baddeleyite-type hafnium oxide, Nb_Hf-Sn_Hf, charge 0, spin 1/2, about C1 symmetry, nucleus: Hf with 7 O at 2.03 to 2.25 Å, 3.28 Å from the atom with the most spin
functional: HSE
net spin on the atom (in its Voronoi cell): 0.000 electrons

4H-silicon carbide, Cl_C-F_i, 4H polytype, charge +1, spin 1/2, on the hexagonal site of C, about C1 symmetry, nucleus: Si with 4 C at 1.87 to 1.91 Å, 3.13 Å from the atom with the most spin
functional: PBEsol on HSE06 geometries
net spin on the atom (in its Voronoi cell): 0.019 electrons